diffusion of Mn along the fcc Ir Σ5 (210)[001] symmetric tilt GB was studied in DFT (r2SCAN) (remark: this method missed its lab check), where its segregation energy from its most stable site in bulk Ir (negative if bound) equals -0.11 eV.